Calculations on a ThFe2CSi(100) slab (Cmcm) (3.9 Å thick layer) with r2SCAN+rVV10 yield a calculated electronic band gap of 0.0 eV.